{"formula": "SiC", "sg": "P63mc", "case": "4H polytype, in compression along [0001], other stresses relaxed", "xc": "r2SCAN", "transverse strain (along [2-1-10], at 12% compressive strain) [%]": 1.7, "transverse strain (along [2-1-10], at 14% compressive strain) [%]": 2.2, "transverse strain (along [2-1-10], at 16% compressive strain) [%]": 2.7, "transverse strain (along [2-1-10], at 18% compressive strain) [%]": 3.4, "transverse strain (along [2-1-10], at 20% compressive strain) [%]": 4.2, "transverse strain (along [2-1-10], at 21% compressive strain) [%]": 4.6}
{"formula": "dissociation of adsorbed MoCl₂ into adsorbed MoCl and Cl on I-precovered Mo(110) (6.2 I atoms per nm²)", "case": "1.12 nm² cell", "xc": "rev-vdW-DF2", "remark": "this method missed its lab check on clean surfaces' barriers", "activation barrier from the adsorbed reactant [eV]": 0.44, "reverse activation barrier from the separately adsorbed products [eV]": 0.91, "energy of the transition state less that on the clean surface, both relative to the gas [eV]": 1.70}
{"formula": "monoclinic HfO2", "sg": "P21/c", "case": "Fe on Hf's site, charge +2, spin 3, about C1 symmetry, nucleus: Fe with 6 O at 1.80 to 2.21 Å, part of the defect and with the most spin", "xc": "DD-PBE0 on HSE06 geometries", "remark": "transition-metal guests' couplings missed their lab check; a lower, rearranged state exists; the orbital term is left out, and may be large", "isotropic ⁵⁷Fe hyperfine coupling a [MHz]": -9.06, "axial ⁵⁷Fe hyperfine coupling b (A∥ = a + 2b) [MHz]": 2.26}
{"formula": "low-density amorphous InGaZnO₄ (4.75 g/cm³)", "case": "O atom (bonded to 2 In and 1 Ga; 2.95 Å from the defect) at interstitial H (charge +1; as a hydroxyl; nearest metals In at 2.5 Å, In at 2.5 Å, Zn at 2.6 Å, In at 2.7 Å and In at 2.7 Å)", "xc": "HSE06 on r2SCAN geometries", "remark": "such values missed their lab check; a learned potential made the glass", "quadrupole coupling C_Q of ¹⁷O [MHz]": 4.79}
{"formula": "amorphous ZrF₄", "case": "reaction Zr(hfac)* + 3 F* → Zr vacancy + ZrF3(hfac)(g) at a top Zr atom (originally bonded to 6 F), 1.39 nm² cell", "xc": "rev-vdW-DF2//r2SCAN+rVV10", "remark": "not checked against measurements; one site of one small amorphous model", "desorption energy of the etch product [eV]": 2.55}
{"formula": "Si(100)-(2×1), with one Cl on each dimer atom", "case": "surface Si atom (bonded to Cl and 2 Si, and to F of the adsorbate; 1.7 Å below the adsorbate-free surface's top heavy atom; one of 2 alike) beside reacted F2 (split into 2 × F (on Si)), coverage 0.85 per nm²", "xc": "r2SCAN ΔSCF on r2SCAN+rVV10 geometries", "remark": "other products may be lower", "core-level Si 2p3/2 binding energy (from the vacuum level of the adsorbate-free surface, calibrated to one measured line) [eV]": 106.90, "core-level Si 2p3/2 binding-energy shift (relative to the substrate's own line) [eV]": 1.97, "initial-state part of the Si 2p3/2 shift (relative to the substrate's own line) [eV]": 1.33, "final-state (screening) part of the Si 2p3/2 shift (relative to the substrate's own line) [eV]": 0.64}
{"formula": "cyclic C(CC)CCHCCHCH adsorbed on the Ru(101̄1) surface", "xc": "rev-vdW-DF2", "remark": "this method missed its lab check", "formation energy (against CH4(g) and H2(g)) [eV]": 8.03}
{"formula": "HNEtMe adsorbed on bare RuAl(110)", "case": "coverage 1.00 per nm², intact", "xc": "vdW-DF2", "remark": "the same calculation in r2SCAN+rVV10 missed its lab check", "adsorption energy (negative if bound) [eV]": -0.93}
{"formula": "gas-phase ligand exchange between SiBr₄ and Si₂H₆ to form SiHBr₃ and SiH₃SiH₂Br", "xc": "r2SCAN-D4//ωB97X-D3(BJ)", "remark": "not checked against measurements", "reaction enthalpy at 298 K [kJ/mol]": -4.5}
{"formula": "MeSH adsorbed on bare Cu(111)", "case": "coverage 1.14 per nm², intact", "xc": "r2SCAN+rVV10", "deformation energy of the surface [eV]": 0.05, "deformation energy of the adsorbate [eV]": 0.01, "interaction energy of the deformed adsorbate and surface [eV]": -0.92, "nonlocal dispersion term of the adsorption energy [eV]": -0.28, "zero-point energy change on adsorption [eV]": 0.03, "highest harmonic wavenumber of the adsorbate [cm-1]": 3139}
{"formula": "tetragonal (P42/nmc) HfO2 with Gd on 12.5% of the cation sites and compensating vacancies on 3.12% of the O sites", "case": "clamped to the polar phase's (001) plane at +2% biaxial strain, in its own lowest orientation, one quasi-random Hf28Gd4O62 cell", "xc": "PBEsol", "remark": "not checked against measurements; the tetragonal cell is distorted, and is tetragonal only on average", "mean optical permittivity": 4.91}
{"formula": "Nb₃SnS₆", "sg": "P6₃22", "case": "r2SCAN structure", "xc": "HSE06", "ballistic conductance per area (across the (0001) plane) [×10¹⁵ S/m²]": 0.0470, "ballistic conductance per area (across the (10-10) plane) [×10¹⁵ S/m²]": 0.251, "ballistic conductance per area (across the (11-20) plane) [×10¹⁵ S/m²]": 0.252, "ballistic conductance per area (across the (10-11) plane) [×10¹⁵ S/m²]": 0.238}
{"formula": "α-cristobalite SiO2(101) with 4.9 single silanols per nm²", "case": "reaction O-SiMe2(NMe2)* + H → O-SiMe2(NMeCH2)* + H2 (hydrogen abstraction by a radical; following O-H* + SiMe2(NMe2)2 → O-SiMe2(NMe2)* + HNMe2; the grafted Si is bonded to one O of the surface), 1.63 nm² cell", "xc": "HSE06-D3(BJ)//r2SCAN+rVV10", "remark": "not checked against measurements", "activation barrier (from the adsorbed state) [eV]": 0.12, "transition-state energy (relative to the separated reactants) [eV]": 0.17, "reverse barrier (from the adsorbed products) [eV]": 0.50, "overall barrier (largest rise from any state to a later one, desorption included) [eV]": 0.17}
{"formula": "non-crystalline SiCN hydrogenated to 39 at.% H (cell formula Si₃₆N₂₂C₂₈H₅₄)", "case": "one triplet O2 molecule, at one cell's lowest site, centred 2.69 Å from the nearest atom of the undisturbed glass, closest contact O to H 2.53 Å", "xc": "rev-vdW-DF2 on r2SCAN+rVV10 geometries", "remark": "not checked against measurements; the glass is a bond-switching model; the search can miss sites where the gas takes an electron or reacts", "solution energy (from the free gas, negative if bound) [eV]": -0.25}
{"formula": "O₃ adsorbed on fluorinated bixbyite In₂O₃(111) with 3.4 bridging F per nm²", "case": "coverage 0.56 per nm², intact", "xc": "r2SCAN+rVV10", "net Bader charge on the adsorbate [e]": -0.15, "vacuum level shift on adsorption [eV]": -0.12}
{"formula": "diamond-cubic Ge", "sg": "Fd-3m", "case": "interstitial Fe, in its lowest form at each charge", "xc": "r2SCAN", "lowest principal value of the elastic dipole (positive if it expands the crystal) (charge +1, Fermi level at the valence band top) [eV]": 3.7, "middle principal value of the elastic dipole (positive if it expands the crystal) (charge +1, Fermi level at the valence band top) [eV]": 3.7, "highest principal value of the elastic dipole (positive if it expands the crystal) (charge +1, Fermi level at the valence band top) [eV]": 4.9}
{"formula": "reaction H2* + Cl* → HCl* + H* on Mo/Si-terminated tetragonal MoSi2(110)", "xc": "harmonic transition-state theory on r2SCAN+rVV10//rev-vdW-DF2", "remark": "the same calculation in rev-vdW-DF2 missed its lab check on barriers", "log10 of the forward rate constant in s⁻¹ (200 °C, per site at unit coverages)": -2.3, "log10 of the forward rate constant in s⁻¹ (300 °C, per site at unit coverages)": 0.2, "log10 of the forward rate constant in s⁻¹ (400 °C, per site at unit coverages)": 2.0, "log10 of the backward rate constant in s⁻¹ (300 °C, per site at unit coverages)": 11.4}
{"formula": "subsurface H_i in Pd(100)", "case": "1.6 H atoms/nm², most stable site 2.15 to 4.3 Å deep", "xc": "rev-vdW-DF2", "remark": "this method missed its lab check on pure metals", "absorption energy (H taken from gaseous ½ H2, negative if exothermic) [eV]": -0.03, "energy relative to H on the surface [eV]": 0.44}
{"formula": "amorphous In-Ga oxide (In:Ga = 1:5)", "case": "O atom (neighbours Ga at 1.88 Å (which has 4 O), Ga at 1.95 Å (4 O), In at 2.29 Å (7 O), In at 2.58 Å (5 O); 3.02 Å from the defect) at an O vacancy holding one H (charge 0; as H on metal; the missing O was bonded to 1 In and 2 Ga; nearest metals Ga at 1.9 Å, In at 2.1 Å, Ga at 2.1 Å, Ga at 3.1 Å and Ga at 3.6 Å)", "xc": "HSE06 on r2SCAN geometries", "remark": "not checked against measurements; a learned potential made the glass; this form is never the stable one in HSE06", "isotropic ¹⁷O hyperfine coupling [MHz]": -113, "principal ¹⁷O hyperfine value (smallest in size) [MHz]": -96.0, "principal ¹⁷O hyperfine value (middle in size) [MHz]": -96.0, "principal ¹⁷O hyperfine value (largest in size) [MHz]": -148}
{"formula": "a 5-layer stack of WS2 in AbA CaC BcB CaC AbA stacking", "case": "sites lettered from the bottom, anions in capitals", "xc": "HSE06 on r2SCAN+rVV10 geometries", "remark": "not checked against measurements", "valence band maximum relative to the vacuum above (at Γ) [eV]": -5.581, "share of the valence band maximum on layer 1 from the bottom [%]": 8, "share of the valence band maximum on layer 2 from the bottom [%]": 26, "share of the valence band maximum on layer 3 from the bottom [%]": 32, "share of the valence band maximum on layer 4 from the bottom [%]": 26, "share of the valence band maximum on layer 5 from the bottom [%]": 8}
{"formula": "aqueous hydrolysis of the silicon–nitrogen bond by H2O in silicon nitride modeled as the Si(NHSiH₃)F₂-NHSiH₃ cluster", "case": "3 further explicit waters, in pure water, associative path", "xc": "ωB97M-V/C-PCM//B3LYP-D4", "remark": "this method missed its lab check", "Gibbs energy of the product complex relative to the separated reactants (25 °C) [kJ/mol]": -21.5}
{"formula": "MgO", "sg": "Fm-3m", "case": "Ga on Mg's site, charge +1, no free-carrier scattering, 1e20 defects/cm³", "xc": "r2SCAN + T-matrix and Boltzmann transport", "remark": "this method missed its lab check on dopants that give free carriers; the defect's scattering is probably a little low", "lattice thermal conductivity at 300 K (free paths limited by boundaries to 20 nm) [W/(m K)]": 17.5, "lattice thermal conductivity at 300 K (free paths limited by boundaries to 100 nm) [W/(m K)]": 27.3, "lattice thermal conductivity at 300 K (free paths limited by boundaries to 1000 nm) [W/(m K)]": 36.2}
{"formula": "the reaction MoO(HCl)(NH)Cl3* → MoO(NH)Cl3* + HCl* on Mo/N-terminated β-Mo2N(001)", "xc": "rev-vdW-DF2", "remark": "this method puts whole depositions too far uphill", "reaction energy (each species adsorbed separately) [eV]": -1.42}
{"formula": "the reaction cyclo[CH(SiI3)CHCHCHCH]* → (Cp)* + SiI3* on Si-terminated NbSi2(10-12)", "xc": "RPBE//rev-vdW-DF2", "remark": "the reactant is unbound in this method, so this means little", "activation barrier from the adsorbed reactant [eV]": 0.66}
{"formula": "non-crystalline In–Ga–Zn oxide with [In]:[Ga]:[Zn] = 1:3:2", "case": "Ga atom (neighbours O at 1.85, 1.86, 1.87 and 1.91 Å; nearest metal Zn at 2.88 Å; 2.62 Å from the defect) at an O vacancy (charge +2; the missing O was bonded to 3 Ga; nearest metals Ga at 2.3 Å, Ga at 2.6 Å, Ga at 2.8 Å, Ga at 2.8 Å and Zn at 2.9 Å)", "xc": "r2SCAN ΔSCF", "remark": "not checked against measurements; a learned potential made the glass; without the cell's charged background, about 0.2 eV higher per unit of positive charge", "core-level Ga 2p binding-energy shift (relative to its element's mean in the defect-free film) [eV]": 0.42}
{"formula": "gaseous WCp(NO)⁻", "case": "quartet, anion of: (cyclopentadienyl)(nitrosyl)tungsten", "xc": "B2GP-PLYP-D3(BJ)//ωB97X-D3(BJ)", "remark": "spin-contaminated", "electronic energy of the doublet relative to the quartet [eV]": 0.08}
{"formula": "aqueous-phase Ge-H cleavage reaction between HF and the Ge(SiH₃)F₂-H cluster representing SiGe", "case": "3 further explicit waters, etchant at 1 mol/L, associative path", "xc": "ωB97M-V/SMD//B3LYP-D4", "remark": "this method missed its lab check", "Gibbs energy of the reactant complex relative to the separated reactants (25 °C) [kJ/mol]": 20.0, "Gibbs energy of the first transition state relative to the separated reactants (Ge-F forms and H transfer, 25 °C) [kJ/mol]": 22.2, "Gibbs energy of the intermediate relative to the separated reactants (adduct, 25 °C) [kJ/mol]": 21.0, "Gibbs energy of the second transition state relative to the separated reactants (Ge-H breaks and H transfer, 25 °C) [kJ/mol]": 118.9, "Gibbs energy of the product complex relative to the separated reactants (25 °C) [kJ/mol]": -8.3}
{"formula": "dual cation-doped m-ZrO₂ (P21/c) with Al on 6.25% and Ce on 3.12% of cation sites and charge-compensating vacancies on 1.56% of O sites", "case": "stress-free, one quasi-random Zr29Al2CeO63 cell", "xc": "PBEsol", "remark": "not checked against measurements", "shortest edge of the pseudocubic cell [Å]": 5.127, "middle edge of the pseudocubic cell [Å]": 5.185, "longest edge of the pseudocubic cell [Å]": 5.283}
{"formula": "β-Si₃N₄(0001) termination carrying 6.0 NH₂ + 6.0 NH per nm²", "case": "surface N atom (bonded to 2 H and Si, and to Zr of the adsorbate; donating an H bond to N; 0.1 Å above the adsorbate-free surface's top heavy atom; one of 3 alike) beside the adsorbed product of the step N-ZrCl3* + NH3 → N-ZrCl2(NH2)* + HCl (earlier: ZrCl4 binds at N-H and loses Cl as HCl), coverage 0.67 per nm²", "xc": "HSE06 ΔSCF on r2SCAN+rVV10 geometries", "remark": "its lab check passed, but had no case like this; the product may have lower forms", "core-level N 1s binding energy (from the vacuum level of the adsorbate-free surface, calibrated to one measured line) [eV]": 402.21, "core-level N 1s binding-energy shift (relative to the substrate's own line) [eV]": 1.78}
{"formula": "bilayer of a-La₂O₃ on top of a-SiO₂", "case": "Si atom (bonded to 4 O at 1.60 to 1.63 Å; 4.9 Å into the amorphous SiO2 from the interface) in a stack", "xc": "HSE06 ΔSCF", "remark": "atoms' shifts narrowly missed their lab check; one small model of the interface; the frozen core made Si's shifts 12% too large in test molecules", "core-level Si 2p binding-energy shift (relative to the mean line inside the amorphous SiO2) [eV]": 0.08}
{"formula": "the gas-phase dissociative electron attachment e⁻ + ZnEt(SH) → ZnEt + SH⁻", "xc": "PBE0-D3(BJ)//ωB97X-D3(BJ)", "remark": "not checked against measurements", "thermochemical threshold energy at 0 K [eV]": 1.40}
{"formula": "Si2H6 adsorbed on Ir(111), with a quarter layer of O in fcc hollows (2×2)", "case": "coverage 0.98 per nm², reacted: split into SiOH (with O from the surface, on Ir), 4 × H (on Ir) and SiH (on Ir and O), 4 Si-H and 1 Si-Si bonds opened", "xc": "r2SCAN+rVV10", "shortest bond from adsorbate Si to surface Ir [Å]": 2.36, "shortest bond from adsorbate Si to surface O [Å]": 1.68, "shortest bond from adsorbate H to surface Ir [Å]": 1.59}